Simulation summary

At the PET-OMat-S (machine-learned potential) level, In₂CoSc₃ [P4/mmm, tetragonal] (-2.4% equibiaxial strain in (110)) shows an energy relative to the unstrained cell of 11.71 meV/atom and a mean in-plane stress, positive in tension of -4.106 GPa. According to LDA+U, GaAlLa₂O₆ [R-3, rhombohedral] has a computed band gap of 4.2 eV.